1. Si2GeN4 (space group Fd-3m, #227): PBE+D3(BJ) (remark: doubtful: it includes the strain energy of another functional's geometry) energy of mixing ΔE_mix (reference states: Si3N4 and Ge3N4, both in space group Fd-3m) -50.95 meV per atom
2. SiGe2N4 (space group Imma, #74): WC (remark: doubtful: it includes the strain energy of another functional's geometry) energy of mixing ΔE_mix (reference states: Si3N4 and Ge3N4, both in space group Fd-3m) -8.512 meV per atom
3. Si3Ge3N8 (space group R-3m, #166): rev-vdW-DF2 (remark: doubtful: it includes the strain energy of another functional's geometry) energy of mixing ΔE_mix (reference states: Si3N4 and Ge3N4, both in space group Fd-3m) -25.12 meV per atom